Crystal; Symmetry; Theory; Result
orthorhombic ScTl2IO8; Cmmm; r²SCAN; "E above hull 65 meV per atom; cohesive energy of the solid 3.86 eV per atom; calculated density 7.33 g/cm³; formation energy with SOC -1.157 eV per atom"
tetragonal Ru4MnV5; P4/mmm; r²SCAN; formation energy -0.3 eV per atom
tetragonal Ni2ZnK3F9; P4/mmm; r²SCAN+U; hole effective mass in the ab plane 0.82 mₑ
monoclinic CrUP; P2_1/m; r²SCAN; size of the spin moment per chromium atom with spin-orbit interaction included 2.61 Bohr magnetons
orthorhombic ZnAu5Y6; Cmmm; r²SCAN; "Re(ε) at 633 nm -2.5; ε_2 at 633 nm 8.1"
orthorhombic ZnRb2Ge2O6; C222_1; r²SCAN with spin–orbit coupling; "valence-band spin splitting 0.00 meV; spin splitting Δ_CB 0.00 meV"
cubic InCuRh2; Fm-3m; r²SCAN; "average QTAIM atomic volume of Rh 16.7 Å3; average QTAIM atomic volume of Cu 11.4 Å3; average QTAIM atomic volume of In 13.8 Å3"
triclinic Mn2Si4O11; P-1; r²SCAN+U; volume 12 Å³/atom